First-principles data

amorphous InGaZnO4 (cooled at 3 K/ps), O atom (bonded to 2 In and 1 Zn; 3.02 Å from the defect) at interstitial H (charge +1; as a hydroxyl; nearest metals Ga at 2.5 Å, Ga at 2.6 Å, In at 2.6 Å, In at 2.7 Å and In at 2.7 Å) by DFT-r2SCAN (remark: not checked against measurements; a learned potential made the glass; without the cell's charged background, about 0.2 eV higher per unit of positive charge; with the core hole its sign may differ) -> initial-state O 1s binding energy relative to the average for oxygen in the defect-free film -0.50 eV, defect-induced initial-state shift in the O 1s binding energy of the same atom 0.15 eV
amorphous 1:3:2 indium-gallium-zinc oxide, O atom (bonded to 2 In and 2 Ga; 2.73 Å from the defect) at interstitial H (charge +1; as a hydroxyl; nearest metals Ga at 2.4 Å, Zn at 2.6 Å, In at 2.6 Å, Ga at 2.7 Å and Zn at 2.9 Å) by DFT-r2SCAN (remark: not checked against measurements; a learned potential made the glass; without the cell's charged background, about 0.2 eV higher per unit of positive charge; with the core hole its sign may differ) -> initial-state O 1s binding energy relative to the average for oxygen in the defect-free film 0.44 eV, defect-induced initial-state shift in the O 1s binding energy of the same atom 0.02 eV
amorphous 2:1:1 indium-gallium-zinc oxide, O atom (bonded to 1 In, 1 Ga and 2 Zn; 3.87 Å from the defect) at interstitial H (charge -1; as H on metal; nearest metals In at 1.8 Å, In at 1.9 Å, Ga at 2.8 Å, In at 3.4 Å and Ga at 3.5 Å) by DFT-r2SCAN (remark: not checked against measurements; a learned potential made the glass; usually not the lowest form at this charge; without the cell's charged background, about 0.2 eV higher per unit of positive charge; with the core hole its sign may differ) -> initial-state O 1s binding energy relative to the average for oxygen in the defect-free film -0.26 eV, defect-induced initial-state shift in the O 1s binding energy of the same atom -0.15 eV
amorphous In-Ga-Zn oxide (In:Ga:Zn = 1:2:1), O atom (neighbours Ga at 1.85 Å (which has 4 O), Ga at 1.96 Å (4 O), In at 2.11 Å (6 O); 3.69 Å from the defect) at interstitial H (charge -1; as H on metal; nearest metals Zn at 1.6 Å, Ga at 1.8 Å, In at 3.1 Å, Ga at 3.2 Å and Ga at 3.2 Å) by DFT-r2SCAN (remark: not checked against measurements; a learned potential made the glass; usually not the lowest form at this charge; without the cell's charged background, about 0.2 eV higher per unit of positive charge; with the core hole its sign may differ) -> initial-state O 1s binding energy relative to the average for oxygen in the defect-free film -0.74 eV, defect-induced initial-state shift in the O 1s binding energy of the same atom -0.64 eV
amorphous 1:1:2 indium-gallium-zinc oxide, O atom (bonded to 1 In, 1 Ga and 1 Zn; 3.25 Å from the defect) at an O vacancy (charge 0; the missing O was bonded to 1 In and 2 Ga; nearest metals Ga at 1.5 Å, Ga at 1.6 Å, In at 2.3 Å, Zn at 3.1 Å and Ga at 3.4 Å) by DFT-r2SCAN (remark: not checked against measurements; a learned potential made the glass; with the core hole its sign may differ) -> initial-state O 1s binding energy relative to the average for oxygen in the defect-free film -0.43 eV, defect-induced initial-state shift in the O 1s binding energy of the same atom 0.09 eV
amorphous 1:4:1 indium-gallium-zinc oxide, O atom (bonded to 1 In, 1 Ga and 1 Zn; to 1 In, 1 Ga and 2 Zn without the defect; 3.96 Å from the defect) at interstitial H (charge -1; as H on metal; nearest metals Ga at 1.6 Å, Ga at 1.7 Å, Ga at 2.9 Å, Ga at 3.1 Å and Ga at 3.2 Å) by DFT-r2SCAN (remark: not checked against measurements; a learned potential made the glass; usually not the lowest form at this charge; without the cell's charged background, about 0.2 eV higher per unit of positive charge; with the core hole its sign may differ) -> initial-state O 1s binding energy relative to the average for oxygen in the defect-free film -0.62 eV, defect-induced initial-state shift in the O 1s binding energy of the same atom -0.48 eV
amorphous In-Zn oxide (In:Zn = 1:5), O atom (bonded to 4 Zn; 3.19 Å from the defect) at interstitial H (charge -1; as H on metal; nearest metals Zn at 1.7 Å, Zn at 1.9 Å, Zn at 2.3 Å, Zn at 2.6 Å and Zn at 3.1 Å) by DFT-r2SCAN (remark: not checked against measurements; a learned potential made the glass; usually not the lowest form at this charge; without the cell's charged background, about 0.2 eV higher per unit of positive charge; with the core hole its sign may differ) -> initial-state O 1s binding energy relative to the average for oxygen in the defect-free film 0.18 eV, defect-induced initial-state shift in the O 1s binding energy of the same atom 0.09 eV
a-GaZnO (Ga:Zn = 1:1), O atom (bonded to 1 Ga and 3 Zn; 3.28 Å from the defect) at an O vacancy (charge 0; the missing O was bonded to 1 Ga and 2 Zn; nearest metals Ga at 1.4 Å, Zn at 1.6 Å, Zn at 2.2 Å, Ga at 3.1 Å and Ga at 3.5 Å) by DFT-r2SCAN (remark: not checked against measurements; a learned potential made the glass; with the core hole its sign may differ) -> initial-state O 1s binding energy relative to the average for oxygen in the defect-free film -0.04 eV, defect-induced initial-state shift in the O 1s binding energy of the same atom -0.06 eV
amorphous In-Ga-Zn oxide (In:Ga:Zn = 2:1:2), O atom (bonded to 2 In and 2 Ga; 2.72 Å from the defect) at an O vacancy holding one H (charge -1; as H on metal; the missing O was bonded to 1 In, 1 Ga and 2 Zn; nearest metals Ga at 1.5 Å, In at 1.9 Å, Zn at 2.2 Å, In at 3.0 Å and In at 3.6 Å) by DFT-r2SCAN (remark: not checked against measurements; a learned potential made the glass; metals trap two of the electrons, and in HSE06 such forms are almost never as stable as charge +1; without the cell's charged background, about 0.2 eV higher per unit of positive charge; with the core hole its sign may differ) -> initial-state O 1s binding energy relative to the average for oxygen in the defect-free film 0.13 eV, defect-induced initial-state shift in the O 1s binding energy of the same atom 0.04 eV
amorphous In-Ga-Zn oxide (In:Ga:Zn = 3:1:1), O atom (bonded to 3 In and 1 Zn; 3.09 Å from the defect) at an O vacancy holding two H (charge +2; as one H on metal and a hydroxyl; the missing O was bonded to 2 In and 2 Zn; nearest metals In at 2.0 Å, Zn at 2.2 Å, In at 2.4 Å, Zn at 2.7 Å and Zn at 3.1 Å) by DFT-r2SCAN (remark: not checked against measurements; a learned potential made the glass; without the cell's charged background, about 0.2 eV higher per unit of positive charge; with the core hole its sign may differ) -> initial-state O 1s binding energy relative to the average for oxygen in the defect-free film 0.01 eV, defect-induced initial-state shift in the O 1s binding energy of the same atom 0.26 eV
amorphous 4:2:3 indium-gallium-zinc oxide, O atom (bonded to 1 In, 1 Ga and 2 Zn; 3.79 Å from the defect) at interstitial H (charge +1; as a hydroxyl; nearest metals Ga at 2.5 Å, In at 2.5 Å, In at 2.6 Å, Ga at 2.7 Å and In at 2.8 Å) by DFT-r2SCAN (remark: not checked against measurements; a learned potential made the glass; without the cell's charged background, about 0.2 eV higher per unit of positive charge; with the core hole its sign may differ) -> initial-state O 1s binding energy relative to the average for oxygen in the defect-free film 0.36 eV, defect-induced initial-state shift in the O 1s binding energy of the same atom 0.06 eV
amorphous 5:1:6 indium-gallium-zinc oxide, O atom (bonded to 2 In, 1 Ga and 1 Zn; 2.19 Å from the defect) at interstitial H (charge +1; as a hydroxyl; nearest metals Zn at 2.3 Å, In at 2.4 Å, In at 2.5 Å, Zn at 2.6 Å and In at 3.0 Å) by DFT-r2SCAN (remark: not checked against measurements; a learned potential made the glass; without the cell's charged background, about 0.2 eV higher per unit of positive charge; with the core hole its sign may differ) -> initial-state O 1s binding energy relative to the average for oxygen in the defect-free film 0.31 eV, defect-induced initial-state shift in the O 1s binding energy of the same atom 0.07 eV